Simulation summary

Task: estimate the DFT (r2SCAN) result for migration of the boron interstitial in zinc-blende GaSb (path: the lowest for long-range travel, charge +1) (remark: a rival form or path lies close; not checked against measurements).
Answer: migration volume (positive if pressure raises the barrier) 10.5 Å³, slope of the migration barrier with tensile biaxial strain in the (001) plane (minimum over orientations) -69 meV/%, slope of the migration barrier with tensile biaxial strain in the (001) plane (maximum over orientations) 17 meV/%, slope of the migration barrier with tensile strain under uniaxial stress along [110] (minimum over orientations) -72 meV/% and slope of the migration barrier with tensile strain under uniaxial stress along [110] (maximum over orientations) 16 meV/%

Task: estimate the PBEsol ΔSCF on r2SCAN+rVV10 geometries result for a surface Cu atom (bonded to 9 Cu, and to N of the adsorbate; 0.2 Å above the adsorbate-free surface's top heavy atom; one of 2 alike) beside intact adsorbed SiMe(NMe2)3 on uncovered (111) face of copper (1.14 nm⁻² coverage) (remark: its lab check passed, but had no case like this).
Answer: core-level Cu 2p3/2 binding energy (from the Fermi level, calibrated to one measured line) 932.43 eV and core-level Cu 2p3/2 binding-energy shift (relative to the substrate's own line) -0.38 eV

Q: What does r2SCAN+rVV10//rev-vdW-DF2 give for the reaction PtF6(g) + 3/2 (CH3)2NNH2(g) → Pt(s) + CH3NCH2(g) + HCN(g) + 1/2 N2(g) + 6 HF(g) (remark: this method missed its lab check, putting depositions too far uphill)?
A: The electronic reaction energy is -6.34 eV, the reaction free energy with each gas at 1 bar (200 °C) is -10.90 eV, the reaction free energy with each gas at 1 bar (300 °C) is -11.76 eV and the reaction free energy with each gas at 1 bar (400 °C) is -12.63 eV.

Task: estimate the PBEsol on HSE06 geometries result for the zirconium-potassium pair (Zr_Si–K_i) in α-quartz SiO2 (charge 0, spin 1/2, about C1 symmetry, nucleus: K with 8 O at 2.43 to 3.04 Å, part of the defect, 3.22 Å from the atom with the most spin) (remark: this charge is never the stable one; the isotropic part lacks core polarization).
Answer: isotropic ³⁹K hyperfine coupling a 8.55 MHz and axial ³⁹K hyperfine coupling b (A∥ = a + 2b) 0.22 MHz

Task: estimate the TASK result for hydrogen interstitial close to the amorphous ZrO2/amorphous Al2O3 interface (z = 1.4 Å into a-Al2O3 (z = 0 at interface 2), nearest bonded atoms 1 O at q = +1 and 1 Zr at q = -1) (remark: one site in one model; includes a wider rearrangement of the stack; the H stays a proton, with its electrons on the stack's own atoms; its depth differs with its charge; the same calculation in HSE06 missed its lab check).
Answer: effective correlation energy U (charge 0) -1.71 eV

Q: What does r2SCAN+rVV10 give for an antipolar o-HfO2 (010) film (Pbca, freestanding, 6 cation layers thick) (indices for (a, b, c) = (10.0, 5.2, 5.0) Å, substitutional NH on O sites, 2 per 50 Å² on each side) (remark: not checked against measurements)?
A: The surface energy (mean of both faces, relative to the crystal and free NH3 and H2O at 0 K) is 2.78 J/m², the energy relative to the bulk monoclinic (P21/c) phase and free NH3 and H2O at 0 K is 751.1 meV per cation and the energy of the crystal that it was cut from relative to the bulk monoclinic (P21/c) phase is 24.0 meV per cation.

Q: What does r2SCAN+rVV10 give for the ligand transfer Cl* + Zn(C2H5)2 → C2H5* + ZnCl(C2H5), which hands C2H5 to a top Zn atom (originally bonded to 4 Cl) on δ-ZnCl2(100) surface (1.82 nm^2 surface supercell) (remark: the saddle may be that of another motion)?
A: The zero-point correction to the activation barrier (from the adsorbed state) is 0.02 eV and the zero-point correction to the transition-state energy (relative to the separated reactants) is 0.03 eV.

Task: estimate the r2SCAN+rVV10 result for the etch step (*N)SiF3 + COF2(g) → *N(COF) + SiF4(g) (COF2 breaking the last Si-N back bond; once the site has reacted with 2 HF; the site also has a dative bond) on (0001) surface of β-Si3N4 terminated by NH2 (6.0 nm⁻²) and NH (6.0 nm⁻²) (supercell cross-section 1.50 nm²) (remark: the reference surface relaxed to a lower form).
Answer: theoretical gap of the thin slab with its surface states (before the step) 4.17 eV

Q: What does PBEsol ΔSCF on HSE06+D3(BJ) geometries give for an O atom (bonded to 1 H at 0.99 Å and 3 Hf at 2.27 to 2.29 Å; bonded to the added H; 5.0 Å into the amorphous HfO2 from the interface) at interstitial H (charge +1; 5.4 Å into the amorphous HfO2 from the interface) in a stack of amorphous HfO2 film on a monolayer of MoS2 (remark: atoms' shifts narrowly missed their lab check; one small model of the interface)?
A: The core-level O 1s binding-energy shift (relative to the mean line inside the amorphous HfO2 without the defect) is 1.50 eV, the initial-state part of the O 1s shift (relative to the mean line inside the amorphous HfO2 without the defect) is 0.97 eV and the final-state (screening) part of the O 1s shift (relative to the mean line inside the amorphous HfO2 without the defect) is 0.53 eV.

Q: What does DLPNO-CCSD(T)/CBS//B3LYP-D4 plus ωB97M-V/SMD solvation give for the aqueous cleavage of the Si-Si bond of Si(OH)3-SiH2CH3 (a cluster model of carbon-doped silicon) by HF (3 further explicit waters, etchant at 1 mol/L, an alternative to the lowest path found, associative path) (remark: this method missed its lab check)?
A: The Gibbs energy barrier at 25 °C (largest rise from the reactants or any minimum reached first) is 129.1 kJ/mol.

Task: estimate the HISS result for the tellurium-vacancy pair (Te_As–V_As) in cubic GaAs (spin state with total moment 0 μB for defect charge +2 and 1 μB for defect charge +1) (remark: one charge is never the lowest (negative U); this method missed its lab check).
Answer: transition level above valence band (+2/+1) 0.88 eV and transition level below conduction band (+2/+1) 0.84 eV

Q: What does r2SCAN+rVV10 give for the band of the C-H stretch of CH3 bonded to N (the higher in wavenumber of 2 such; 2 modes per cell) at the reacting site before the step SiMe3* → SiMe2* + Me* (earlier: SiMe3(NMe2) dissociates at its bond to NMe2) on uncovered (111) face of iridium (supercell cross-section 1.0 nm²) (remark: such values missed their lab check in r2SCAN+rVV10)?
A: The harmonic wavenumber (intensity-weighted mean) is 3012 cm-1, the anharmonic wavenumber (Morse estimate) is 2847 cm-1 and the harmonic wavenumber with D in place of H is 2206 cm-1.

Q: What does r2SCAN ΔSCF on r2SCAN+rVV10 geometries give for a Si atom (bonded to H and 3 Cl, and to O of the surface) of intact adsorbed SiHCl3 on TiO2(001) (anatase, hydroxylated, terminal OH at 4.7 nm⁻²) (0.78 nm⁻² coverage) (remark: its lab check passed, but had no case like this; the real surface's full reconstruction is left out)?
A: The core-level Si 2p3/2 binding energy (from the vacuum level of the adsorbate-free surface, calibrated to one measured line) is 108.09 eV.

Q: What does DFT (r2SCAN) give for a self-supporting film (orientation (100), thickness 0.2 nm) of AlNb3 in Pm-3n (1-layer slab, Al/Nb termination on both surfaces, 300 K, transport along the higher-conductance in-plane ⟨100⟩ direction) (remark: not checked against measurements; magnetic here, unlike the bulk, perhaps spuriously; functionals differ widely on its moments; another spin state competes)?
A: The ballistic conductance per width (Fermi level shifted by -0.2 eV) is 2.29 G₀/nm, the ballistic conductance per width (Fermi level shifted by -0.1 eV) is 2.50 G₀/nm, the ballistic conductance per width (Fermi level shifted by +0.1 eV) is 2.89 G₀/nm and the ballistic conductance per width (Fermi level shifted by +0.2 eV) is 3.04 G₀/nm.

Q: What does rev-vdW-DF2 give for Al(MeCp)Cl2 adsorbed on Al-terminated D023-ZrAl3(110)?
A: The shortest bond from adsorbate Al to surface Zr is 2.81 Å, the shortest bond from adsorbate Al to surface Al is 2.83 Å, the shortest bond from adsorbate Cl to surface Al is 2.36 Å, the longest C-C bond length within the adsorbate is 1.49 Å, the Al-C bond length within the adsorbate is 2.09 Å and the longest Al-Cl bond length within the adsorbate is 2.44 Å.

Task: estimate the transition-state theory with Eckart tunneling on r2SCAN-D4//ωB97X-D3(BJ) result for Ir(Me-amd)(CO)2 + HCl → IrCl(CO)2 + HMe-amd (gas phase) (HMe-amd: N,N'-dimethylacetamidine, Me-amd: N,N'-dimethylacetamidinate) (remark: the same calculation in ωB97M-V missed its lab check on rates; overstated, as the saddle lies below the reactants; the pair may be trapped as a complex).
Answer: log10 of the rate constant in cm³ molecule⁻¹ s⁻¹ (100 °C, high-pressure limit) -15.8, log10 of the rate constant in cm³ molecule⁻¹ s⁻¹ (200 °C, high-pressure limit) -14.1, log10 of the rate constant in cm³ molecule⁻¹ s⁻¹ (300 °C, high-pressure limit) -13.9 and log10 of the rate constant in cm³ molecule⁻¹ s⁻¹ (400 °C, high-pressure limit) -13.8